Calculated properties

According to DFT-r2SCAN, TiTaFeCoAs2 (Pmn21, #31) has a bulk modulus of 193 GPa.

At the DFT-r2SCAN level, SnTe2 (Pa-3) shows a density of 5.64 g/cm³, an energy above competing phases of 72 meV/atom, a cohesive energy of 2.71 eV/atom and a states at Fermi level of 0.11 per eV per atom.

According to DFT-r2SCAN, Li2MgV4B10F2 (R-3m, #166) has a net moment of 0.0 μB per atom.

At the DFT-r2SCAN level, Bi4Ni6O19 (I23) shows a net moment of 0.1 μB per atom.

At the DFT-r2SCAN level, TiCr2B4 (Immm, #71) shows a largest atomic moment of 1.34 μB, a magnetisation of 0.00 T, a size of the spin polarisation at Fermi level of 0.00 % and a lead of parallel spins over the best other order of -49 meV per magnetic atom.

According to r2SCAN+rVV10, CsLaTe2 (R-3m, #166) has a mean surface energy of the equilibrium shape of 0.37 J/m², a flatness of the equilibrium shape of 1.03, an elongation of the equilibrium shape of 1, a sphericity of the equilibrium shape of 0.85 and a formation energy of a 5 nm particle of -1.621 eV per atom.

At the DFT-r2SCAN level, Al2Ge2O7 (P21/c, #14) shows a density of 4.14 g/cm³ and a cohesive energy of 5.60 eV/atom.

At the DFT-r2SCAN level, AlAs (aluminum arsenide) (Pbca, #61) shows a shear modulus of 39 GPa and a Young's modulus of 99 GPa. In the lab, AlAs (F-43m) shows a shear modulus of 42.4 GPa and a Young's modulus of 116 GPa.

At the r2SCAN+rVV10 level, CaPTe3 (R-3, #148) shows a net moment of 0.0 μB per atom.

At the DFT-PBEsol level, Ta3W12MoN24 (P-31m) shows a bulk modulus of 273 GPa.

At the DFT-r2SCAN level, Ta5B6 (Cmmm) shows a density of 13.76 g/cm³, an energy above competing phases of -1 meV/atom, a cohesive energy of 7.84 eV/atom and a states at Fermi level of 0.23 per eV per atom.

At the r2SCAN+rVV10 level, PmCd2F7 (P-1, #2) shows a volume of 13 Å³ per atom.